First-principles data

crystal; symmetry; case; theory; remark; result
PdCa3; Pnma; r2SCAN-relaxed structure, c < a < b; LAK + Boltzmann transport with a constant mean free path; not checked against measurements; "transverse orbital magnetoresistance Δρ/ρ (averaged over three axes, with field times mean free path at 100 T nm) 6.2 %; transverse orbital magnetoresistance Δρ/ρ (averaged over three axes, with field times mean free path at 1000 T nm) 130 %; longitudinal orbital magnetoresistance Δρ/ρ (averaged over three axes, with field times mean free path at 100 T nm) 3.2 %; longitudinal orbital magnetoresistance Δρ/ρ (averaged over three axes, with field times mean free path at 1000 T nm) 46 %"
wurtzite ZnO; P63mc; complex of silicon substituting for zinc and a zinc-site vacancy, charge-state-specific ground-state geometry; DD-r2SCAN; not checked against measurements; "lowest principal value of the elastic dipole (positive if it expands the crystal) (charge 0) -4.3 eV; middle principal value of the elastic dipole (positive if it expands the crystal) (charge 0) -3.4 eV; highest principal value of the elastic dipole (positive if it expands the crystal) (charge 0) -0.9 eV"
amorphous InGaZnO4 of low density (5.53 g/cm³); -; "O atom (neighbours Ga at 1.82 Å (which has 4 O), In at 2.05 Å (5 O), In at 2.25 Å (4 O); 3.21 Å from the defect) at an O vacancy holding one H (charge -1; as H on metal; the missing O was bonded to 2 In and 1 Ga; nearest metals In at 1.9 Å, Ga at 1.9 Å, In at 2.1 Å, Zn at 3.9 Å and Zn at 3.9 Å)"; r2SCAN ΔSCF; "not checked against measurements; a learned potential made the glass; metals trap two of the electrons, and in HSE06 such forms are almost never as stable as charge +1; without the cell's charged background, about 0.2 eV higher per unit of positive charge"; core-level O 1s binding-energy shift (relative to its element's mean in the defect-free film) -0.69 eV
Cl-transfer step from adsorbed SiHCl3 to the Mo(111) surface, SiHCl3* → SiHCl2* + Cl*; -; -; r2SCAN+rVV10//rev-vdW-DF2; not checked against measurements; reaction energy (each species adsorbed separately) -3.17 eV
gaseous Ru(NH3); -; name: ammineruthenium; ωB97M-V//ωB97X-D3(BJ); a ground state's spin is unsure; "change in the cation's energy on relaxing from the neutral's geometry -0.14 eV; change in the anion's energy on relaxing from the neutral's geometry (the anion is in loosely held pieces) -0.24 eV"
wurtzite AlN with In on 8.33% of the cation sites; -; (0001) film at +2% biaxial strain, one quasi-random Al44In4N48 cell; DFT-r2SCAN; not checked against measurements; "lattice constant a 3.205 Å; lattice constant c 4.984 Å"
amorphous In-Zn oxide (In:Zn = 2:1); -; "H atom (neighbours In at 1.91 Å (which has 3 O), Zn at 1.99 Å (4 O), Zn at 2.07 Å (4 O); nearest O at 2.47 and 2.48 Å) at an O vacancy holding one H (charge 0; as H on metal; the missing O was bonded to 3 In; nearest metals In at 2.0 Å, In at 2.0 Å, In at 2.7 Å, In at 3.4 Å and In at 3.5 Å)"; DFT-r2SCAN; "a learned potential made the glass; it may ionize in a larger cell; this form is never the stable one in HSE06"; net s spin on the atom (in its PAW sphere) 0.014 electrons
the reaction Ru(cymene)(chd)(g) + 5/2 CH3OH(g) → Ru(s) + 8 C2H4(g) + 5/2 CO(g); -; chd: 1,3-cyclohexadiene, cymene: p-cymene; ωB97M(2) with measured sublimation enthalpies; the same calculation in ωB97M-V missed its lab check; reaction enthalpy at 298 K 6.08 eV